DFT results

crystal  symmetry  system  theory  remark  result
C  Fd-3m  Cu on C's site, charge +1, spin 1, about C3v symmetry, nucleus: C with 4 C at 1.52 to 1.55 Å and 1 Cu at 2.48 Å, 2.48 Å from the atom with the most spin, mean of 3 alike  r²SCAN on HSE06 geometries  in a test radical the isotropic part was over 25% off the all-electron value  isotropic ¹³C hyperfine coupling a -6.45 MHz; axial ¹³C hyperfine coupling b (A∥ = a + 2b) 0.86 MHz
Sn(OH)3-OZn(OH)(H2O)2(aq)  -  unreacted, with the bond to be attacked shown as a dash  ωB97M-V/SMD//B3LYP-D4  -  Sn-O Wiberg bond order (bond to the leaving group) 0.90; intrinsic atomic orbital charge on the central Sn 1.97 e; intrinsic atomic orbital charge on the leaving O -1.22 e; HOMO energy -10.259 eV; LUMO energy (may be a diffuse state) -0.176 eV
surface reaction AlH(CH3)2(ads) + TaF5(ads) → AlH(CH3)2F(ads) + TaF4(ads) on Al-terminated Al3Ta(110)  -  -  optB88-vdW//rev-vdW-DF2  the same calculation in rev-vdW-DF2 missed its lab check  activation barrier from the separately adsorbed reactants 0.56 eV
bare C54-phase TiSi2(001)  -  reaction MoF6 → MoF5* + F* (with further changes of bonds), 1.57 nm² periodic slab, gas held at 10 Pa  transition-state theory on optB88-vdW//r²SCAN+rVV10  r2SCAN+rVV10 missed its lab check on sticking probabilities; a lower, reacted state exists; an upper limit; no saddle was found; the slab has a lower form  log10 of the reaction probability per collision (250 °C) 0.0
Ti(cyclo[CCHCHCHCHCH])(C6H6) adsorbed on N/Ti-terminated TiN(100)  -  -  RPBE//rev-vdW-DF2  the same calculation in rev-vdW-DF2 missed its lab check  formation energy (against Ti(s), CH4(g) and H2(g)) 15.24 eV
clean Cu(111) surface  -  MoCl5 adsorbed on a full inhibitor layer of butanethiol (bound by BuSH → C4H9S* + ½ H2; 6.1 per nm²), 1.48 nm² periodic slab, gas held at 10 Pa  transition-state theory on optB88-vdW//r²SCAN+rVV10  not checked against measurements; the adsorbed precursor is ionized, so this holds only at about one per cell; with estimated vibrations  log10 of the equilibrium fractional coverage by the intact molecule, ignoring reactions (400 °C) -4.4
GaF3(01-12), fivefold site  -  reaction Ga(hfac)* + F* + Hhfac(g) → Ga(hfac)2* + HF(g) at a top Ga atom (originally bonded to 5 F), surface area of 2.01 nm² per cell  ωB97M-V//r²SCAN+rVV10  not checked against measurements; a state may be metastable  reaction energy of the ligand's uptake 0.52 eV
surface reaction CH2C(ads) + O(ads) → CHC(ads) + OH(ads) on Rh(211)  -  -  harmonic transition-state theory on r²SCAN+rVV10//rev-vdW-DF2  the same calculation in rev-vdW-DF2 missed its lab check on barriers; the slab's lower magnetic state isn't used  log10 of the forward rate constant in s⁻¹ (200 °C, per site at unit coverages) 0.5; log10 of the forward rate constant in s⁻¹ (300 °C, per site at unit coverages) 2.7; log10 of the forward rate constant in s⁻¹ (400 °C, per site at unit coverages) 4.2; log10 of the backward rate constant in s⁻¹ (300 °C, per site at unit coverages) -3.5
polar orthorhombic (Pca21) HfO2 with Te on 6.25% of the cation sites  -  stress-free, one quasi-random Hf30Te2O64 cell, uniform polarization reversal with the polar and spacer layers swapping roles  r²SCAN  the same calculation in r2SCAN+rVV10 missed its lab check; real films switch at far lower fields  intrinsic coercive field from the path's steepest slope (forward) 17.8 MV/cm; intrinsic coercive field from the path's steepest slope (backward) 12.9 MV/cm
Mg/Si co-substituted wurtzite GaN with cation-site fractions of 8.33% Mg and 8.33% Si  -  (0001) growth plane, -2% biaxial strain, one quasi-random Ga40Mg4Si4N48 simulation cell, free of domain walls  LDA  not checked against measurements  elastic constant C11 387 GPa; elastic constant C12 165 GPa; elastic constant C13 110 GPa; elastic constant C33 429 GPa; elastic constant C44 88 GPa
orthorhombic WTe2  -  r2SCAN-relaxed structure, a < b < c  r²SCAN + spin-orbit coupling + Boltzmann transport with a constant relaxation time  the same calculation in r2SCAN missed its lab check on Hall coefficients for a constant mean free path; without dispersion, so weakly bound layers or chains may lie too far apart; its Fermi surface is small, so slight doping could change this greatly; so anisotropic that a polycrystal's value can lie far from the mean  ordinary weak-field Hall coefficient at 295 K (negative if electron-like) (field along a) -289 ×10⁻¹⁰ m³/C; ordinary weak-field Hall coefficient at 295 K (negative if electron-like) (field along b) -230 ×10⁻¹⁰ m³/C; ordinary weak-field Hall coefficient at 295 K (negative if electron-like) (field along c) -284 ×10⁻¹⁰ m³/C; ordinary weak-field Hall coefficient at 295 K (negative if electron-like) (averaged over directions) -268 ×10⁻¹⁰ m³/C
α-cristobalite SiO2(101) with 4.9 single silanols per nm²  -  loss peak (mostly the Si-O stretch of O bonded to Hf and Si) in the infrared difference spectrum (after less before, reacting groups only, field normal to the surface, 20 cm-1 line width) of the step O-HfCl3* + N2H4 → O-HfCl2(NHNH2)* + HCl (earlier: HfCl4 binds at O-H and loses Cl as HCl), 1.6 nm² cell  r²SCAN+rVV10  not checked against measurements; the product may have lower forms  infrared intensity lost (per cell, as that of one line of the same height) 270 km/mol